crystal & space group & system & functional & result \\
\hline
GeSeSO8 & Cm & - & LDA & ΔH$_f$ -1.12 eV per atom \\
BaAl & I4/mmm & - & r2SCAN+rVV10 & theoretical bandgap 0.00 eV \\
epsilon-Hf$_3$N$_2$ & - & - & LDA & mean density of states in a window of roughly ±0.2 eV centred on E$_F$ 0.389 states/eV per atom \\
MnCo2Al & Fm-3m & +2.4% biaxial strain in the (111) plane, other dimensions held & AM05 & theoretical bandgap 0.00 eV \\